DFT results

- tetragonal Al2Ta3 (P4/mbm): EAM (force field) V/N 17.5 Å3/atom
- tetragonal AlInZrHf (P4mm), neutral native hafnium interstitial (Hf_i), supercell size: 32 atoms, reference: pure elements: GGA-PBEsol defect formation energy 4.40 eV
- tetragonal Sn2V5Ti (P-4m2), aluminum atom occupying a tin lattice site (Al_Sn), substituted fraction x = 1/8: optB88-vdW density of states N(E) averaged over approximately E_F ± 0.4 eV 1.425 states/eV per atom
- rhombohedral NbZr4N5 (R-3m), neutral nitrogen vacancy (V_N) (site 3 of 3), supercell size: 30 atoms, reference: pure elements: r2SCAN+SOC (remark: doubtful: it includes the strain energy of another functional's geometry) defect formation energy 3.53 eV
- AlMn2O6, (10-10) thin film, roughly 8 angstroms thick, using the ordered phase's crystallographic axes: PBEsol+DMFT highest long-lived on-site d-electron moment in the paramagnetic (PM) phase 2.809 μ_B, max. d-shell μ_inst 3.045 μ_B
- orthorhombic Co7Rh3 (Amm2): HSE (remark: doubtful: it includes the strain energy of another functional's geometry) E_f -0.06 eV/atom
- trigonal Al2WTi3C2 (P3m1): GGA-PBEsol V/N 13.4 Å3/atom
- CuAs2Se (P3m1): DFT-LDA density of states N(E) averaged over approximately E_F ± 0.2 eV 0.410 states/eV per atom, Fermi-surface average of v_F 5.544 10⁵ m/s, Hill-averaged shear modulus G_H 27.81 GPa, Young's modulus E in the Hill approximation 72.82 GPa, elastic tensor component C11 106.7 GPa, elastic tensor component C12 43.71 GPa
- In6AlSb7 (P1), neutral Sb vacancy (site 1 of 7), 28-atom cell: HSE calculated HOMO-LUMO gap 0.000 eV
- trigonal PtHfS2Se2 (P-3m1): r2SCANh calculated widest gap in the density of states around E_F 1.070 eV, calculated HOMO-LUMO gap 1.070 eV
- 1T-TiS2: HSE calculated widest gap in the density of states around E_F 0.607 eV, calculated HOMO-LUMO gap 0.607 eV [lab value: optical gap 0.7 eV (C6, 298 K, Ti1+xS2, x near 0)]
- (100) tetragonal SnAu3Pd4 surface (I4/mmm), 8.4 Å slab: r²SCAN avg. NN distance r_NN 2.737 angstrom, vertical distance between the film's topmost and bottommost nuclei 6.606 angstrom, separation of the closest pair of atoms 2.655 angstrom
- MgZnSe2 (P3m1), neutral Zn vacancy (site 3 of 3), 36-atom cell: PBEsol+D3(BJ) M_tot per cell 1.978 μ_B, largest atomic spin magnetic moment 0.446 μ_B
- cubic perovskite TiSrO3, manganese atom occupying a titanium lattice site (Mn_Ti), substituted fraction x = 1/8: r²SCAN substitutional energy 4.21 eV
- tetragonal GaTi3N (P4/mbm): PET-OMat-S (machine-learned potential) elastic tensor component C44 38.50 GPa, Poisson's ratio (Voigt–Reuss–Hill average) 0.331, polycrystalline P-wave velocity 6.581 km s⁻¹, polycrystalline shear wave velocity 3.305 km s⁻¹, θ_D from elastic constants 459.4 K
- hexagonal PdHfGe (P6_3mc), neutral germanium-on-palladium antisite defect (Ge_Pd), 36-atom host supercell: r²SCAN density of states N(E) averaged over approximately E_F ± 0.4 eV 0.294 states/eV per atom
- (100) α-cristobalite GeO2 surface, 5.0 Å slab: PBEsol+D3(BJ) calculated minimum direct band gap 3.817 eV [lab value: bulk GeO2 (rutile, P42/mnm): band gap 4.6 eV]
- KGeO6I (P312), (11-20) surface, 7.6 Å film: r2SCAN+rVV10 electron affinity 5.61 eV
- AlNb2C MAX phase, arsenic atom occupying a niobium lattice site (As_Nb), substituted fraction x = 1/16: GGA-PBEsol density of states N(E) averaged over approximately E_F ± 0.4 eV 0.386 states/eV per atom
- CoPt2Ni2Si4 (P3m1): r²SCAN density of states N(E) averaged over approximately E_F ± 0.2 eV 0.437 states/eV per atom
- triclinic MnTa2Se4 (P-1), tungsten atom occupying a manganese lattice site (W_Mn), substituted fraction x = 1/4: GGA-PBEsol lattice constant a 3.392 angstrom, b-axis length 6.280 angstrom, c-axis length 7.073 angstrom, average distance from the dopant site to its 6 nearest neighbors 2.575 angstrom, change in cell volume per atom -0.970 %
- (100) tetragonal MnPdCaGe2 surface (I-4m2), 8.3 Å slab: HSE electron work function 3.97 eV
- tetragonal AlGa2LaMg (I-4m2), neutral magnesium vacancy (V_Mg), 25-atom host supercell: DFT-LDA density of states N(E) averaged over approximately E_F ± 0.4 eV 0.388 states/eV per atom
- (101) tetragonal Mg2Sr3 surface (P4/mmm), 12.3 Å slab: r2SCAN+SOC calculated VBM–CBM gap 0.00 eV